Calculated properties

Formula & Space group & Case & Method & Mean distance from N to 2 W neighbours (for the defect's N) [Å] \\
\hline
2H-WSe2 & P63/mmc & N on Se's site next to Ta on W's site, 2H polytype, at the measured lattice, charge -1, Cs symmetry & PBEsol & 2.000 \\